reaction Ru(CH2CHCH2)2(cod)* + O* → Ru(CH2CHCH2)(cod)* + CH2CHCH2O* on Ru(0001), cod: 1,5-cyclooctadiene / rev-vdW-DF2 (remark: this method puts whole depositions too far uphill) / reaction energy (each species adsorbed separately) -1.42 eV
Langmuir–Hinshelwood step cyclo[C(CC)CCH(O)CHCHCH](a) + O(a) → cyclo[C(CC)CCH(O)CCHCH](a) + OH(a) over Mo(111) / r2SCAN+rVV10//rev-vdW-DF2 (remark: not checked against measurements) / reaction energy (each species adsorbed separately) 0.87 eV
amorphous SiO2 with 4.1 OH/nm², reaction [C5H9O2]* + Hf(NMe2)4 → NMe2* + [C5H9O2]Hf(NMe2)3 (Hf(NMe2)4 = tetrakis(dimethylamido)hafnium) at a full inhibitor layer of pivalic acid (bound by tBuCOOH + OH* → C5H9O2* + H2O; 2.8 per nm²), less one molecule per cell,, 1.45 nm² cell / HSE06-D3(BJ)//r2SCAN+rVV10 (remark: not checked against measurements; one patch of a glass that a learned potential made; the slab has a lower form) / reaction energy (from the separated reactants to the adsorbed products) -1.44 eV